Calculated properties

When NaAg2Bi3ZrS8 (C2/m, #12) is calculated with B1WC (remark: doubtful: it includes the strain energy of another functional's geometry), the energy of mixing ΔE_mix (reference states: Ag3Bi3ZrS8 and Na3Bi3ZrS8, both in space group R-3m) is 6.034 meV atom⁻¹.